Simulation summary

We ran DFT (r2SCAN) on ThTiO4 [No. 88] and found that its G-modulus is 45 GPa and its modulus of elasticity is 124 GPa.
When Ti4C3N [No. 166] is calculated with DFT (r2SCAN), the G-modulus is 211 GPa and the modulus of elasticity is 502 GPa.
We ran r2SCAN+rVV10 on MoCd8As15 [No. 1] and found that its G-modulus is 17 GPa and its modulus of elasticity is 44 GPa.
We ran r2SCAN+U on TiO2 [No. 12] and found that its G-modulus is 66 GPa and its modulus of elasticity is 177 GPa. In experiments on TiO2 (rutile, P42/mnm), the shear modulus is 110 GPa (298 K) and the Young's modulus is 284.2 GPa (polycrystal, 298 K).
When CuAlS2 [No. 115] is calculated with DFT (r2SCAN), the G-modulus is 38 GPa and the modulus of elasticity is 99 GPa.
We ran r2SCAN+D4 on GaAlIr2Te8 [No. 10] and found that its G-modulus is 27 GPa and its modulus of elasticity is 70 GPa.
When Mg3Al2As4 [No. 164] is calculated with r2SCAN+rVV10, the G-modulus is 25 GPa and the modulus of elasticity is 65 GPa.
When Ge2SiN4 [No. 148] is calculated with DFT (r2SCAN), the G-modulus is 101 GPa and the modulus of elasticity is 262 GPa.
We ran DFT (r2SCAN) on La9Pt26B10 [No. 139] and found that its G-modulus is 57 GPa and its modulus of elasticity is 152 GPa.
We ran r2SCAN+rVV10 on Au7GeTcSb7F48 [No. 1] and found that its G-modulus is 8 GPa and its modulus of elasticity is 21 GPa.
We ran DFT (r2SCAN) on CsY3Ru8Ge4Si2As2 [No. 123] and found that its G-modulus is 51 GPa and its modulus of elasticity is 129 GPa.
We ran DFT (r2SCAN) on Ca4Nb2O9 [No. 165] and found that its G-modulus is 53 GPa and its modulus of elasticity is 141 GPa.
We ran DFT (r2SCAN) on IrBi2 [No. 205] and found that its G-modulus is 21 GPa and its modulus of elasticity is 59 GPa.
We ran r2SCAN+rVV10 on LaReO4(CO3) [No. 45] and found that its G-modulus is 19 GPa and its modulus of elasticity is 50 GPa.
We ran r2SCAN+rVV10 on NaTeOF5 [No. 2] and found that its G-modulus is 11 GPa and its modulus of elasticity is 26 GPa.
When Pd6Zn2B [No. 225] is calculated with DFT (r2SCAN), the G-modulus is 51 GPa and the modulus of elasticity is 138 GPa.